Simulation summary

- CoNiB2 (space group #38), (010) surface, 7.3 Å thin film: DFT-LDA work function 5.16 eV
- ZnAl3C3 (space group R3m), (11-20) surface, 6.8 Å film: DFT-LDA work function 5.01 eV
- PtNiAl2 (space group #31), (100) surface, 6.2 Å thin film: GGA-PBE work function 4.68 eV
- VOBr (space group Pmmn), sheet, 2 layers: DFT-LDA work function 5.04 eV
- RuAl, (110) slab, slab thickness of about 12 Å: DFT-LDA work function 4.99 eV
- SnSiS2Te2 (space group #6), two-dimensional (2D) nanosheet, 3-layer: PBE+D3(BJ) (remark: doubtful) work function 5.18 eV
- SnSb2Te4, neutral Te on the Sn site in a sheet, 28-atom simulation cell: PBE+D3 work function 4.30 eV
- B20 CoSi (space group #198), (001) surface, 4.4 Å thin film: GGA-PBE work function 4.49 eV; vs measured: CoSi (P213): work function 4.87 eV (polycrystal)
- NbTe4 (space group #124), (110) surface, 18.4 Å thin film: GGA-PBE work function 3.88 eV
- L21 ScCu2In, (110) surface, 4.5 Å thin film: GGA-PBE work function 4.07 eV
- Co2GeSi (space group #4), (001) surface, 13.5 Å thin film: DFT-LDA work function 4.80 eV
- alpha-Mg, (0001) surface, 10.3 Å thin film: GGA-PBEsol work function 3.82 eV; vs measured: work function 3.86 eV (hcp, (0001) face)
- TaRu (space group #166), (11-20) surface, 4.4 Å thin film: GGA-PBEsol work function 4.11 eV
- BiSbTe3, neutral Te on the Bi site in a sheet, 20-atom simulation cell: DFT-LDA work function 4.84 eV
- SrAg2Hg (space group Cmcm), (001) surface, 11.3 Å film: RPBE work function 2.94 eV
- δ′-NbN (space group #194), (10-10) surface, 5.1 Å thin film: r²SCAN work function 3.62 eV; vs measured: NbN (phase not stated): work function 3.92 eV